Simulation summary

When WHfN2 [P-6, no. 174] is calculated with LDA (remark: doubtful: it includes the strain energy of another functional's geometry), the heat of formation is -1.42 eV/atom. When Sn2GaNb5 [C2/c, no. 15] is calculated with PBEsol (remark: doubtful: it relaxed to a cell whose proportions differ from the given one's by over 8%), the heat of formation is -0.31 eV/atom. When Mn2PbCl6 [P-31m, no. 162] is calculated with LDA (remark: doubtful: it includes the strain energy of another functional's geometry), the heat of formation is -1.22 eV/atom. We ran PET-OMat-S+D3(BJ) (machine-learned potential) on TiRb2Br4Cl2 [I4/mmm, no. 139] and found that its heat of formation is -1.88 eV/atom.